DFT results

Q: What does DFT (PBEsol) give for Zn on the Si site (Zn_Si) in 4H-silicon carbide in P6_3mc (4H polytype, silicon h site, -1 charge state with 1 unpaired spin) (remark: its small supercell probably lowers the symmetry; rough, as its electronic state depends on the k-points; sensitive to a small gap between the defect's levels)?
A: The stretching force constant between Zn and C (the nearest C) is 7.4 eV/Å², the stretching force constant between Zn and C (the 2nd nearest C) is 5.4 eV/Å² and the stretching force constant between Zn and C (the 3rd to 4th nearest C) is 4.1 eV/Å².